Simulation summary

Ga4PSb3 (space group Cm), -2.4% biaxial strain in the (001) plane / optB88-vdW / density of states within about 0.2 eV of the Fermi energy 0.035 states/eV per atom
orthorhombic NbVN2 (space group #26) / LDA / density of states within about 0.2 eV of the Fermi energy 0.176 states/eV per atom
VTaCSe2 (space group P3m1) / r2SCAN+D3(BJ) / density of states within about 0.2 eV of the Fermi energy 0.220 states/eV per atom
tetragonal LaIrGe2Sn (space group #107) / HSE06 / density of states within about 0.2 eV of the Fermi energy 0.279 states/eV per atom / Voigt–Reuss–Hill shear modulus 46.53 GPa / Hill Young's modulus E_H 122.0 GPa / C11 190.4 GPa / C12 65.49 GPa / C13 70.57 GPa
tetragonal Zn2CdAl2 (space group #139) / PBEsol / density of states within about 0.2 eV of the Fermi energy 0.355 states/eV per atom / direction-averaged ω_p 8.215 eV / Drude plasma frequency for light polarized in the basal plane 8.941 eV / orientationally averaged ρλ figure of merit 8.482 10⁻¹⁶ Ω m² / ρλ perpendicular to the c-axis 7.505 10⁻¹⁶ Ω m² / ρ_0 × λ (∥ c) 11.47 10⁻¹⁶ Ω m²
cubic perovskite BaMoO3 (space group #221), under uniaxial strain of -3% in the [111] direction, other dimensions fixed / LDA / density of states within about 0.2 eV of the Fermi energy 0.363 states/eV per atom
orthorhombic Sn3PbSi2 (space group #44), +3.6% equibiaxial strain in (100) / PBEsol+D3 / density of states within about 0.2 eV of the Fermi energy 0.171 states/eV per atom
orthorhombic ScMo5 (space group #65) / vdW-DF / density of states within about 0.2 eV of the Fermi energy 0.625 states/eV per atom
ScAu2Zn (space group P4/mmm) / LDA / density of states within about 0.2 eV of the Fermi energy 0.429 states/eV per atom / Fermi velocity averaged over the Fermi surface 6.894 10⁵ m/s
Mn2Fe2HfZrSi4 (space group C222), +3.6% shear strain between [010] and [001] / r2SCAN / density of states within about 0.2 eV of the Fermi energy 0.408 states/eV per atom / spin polarisation in the vicinity of the Fermi level 25.53 % / largest single-site spin moment (m_max) 2.816 Bohr magnetons / energy relative to the unstrained structure 5.642 meV per atom / shear component of the stress tensor 3.607 GPa
hexagonal TiN (space group #187) / TPSS / density of states within about 0.2 eV of the Fermi energy 0.666 states/eV per atom / Fermi velocity averaged over the Fermi surface 2.739 10⁵ m/s / spin polarisation in the vicinity of the Fermi level 34.33 % / largest single-site spin moment (m_max) 0.378 Bohr magnetons / ΔE relative to the B1 phase 344.8 meV per atom
Zr4CN3 (space group R-3m), +4.5% shear strain between [0001] and [1-100] / r2SCAN+SOC / density of states within about 0.2 eV of the Fermi energy 0.289 states/eV per atom